Compound, Space group, Method, Remark, Energy of mixing from Na and W in the Pm-3n structure [meV/atom]
NaW7, P-4m2, PBE+rVV10L, doubtful: it includes the strain energy of another functional's geometry, 565.8
Na7W, Pm-3, PBE+rVV10L, doubtful: it includes the strain energy of another functional's geometry, 835.5